Computed values

r2SCAN predicts that La2MnIr2 (space group Immm) has a heat of formation of -0.66 eV/atom.
r²SCAN+rVV10 gives monoclinic As4In2Sr3 (space group C2/c, no. 15) an energy separation ΔE to the next valence band of 0.39 eV.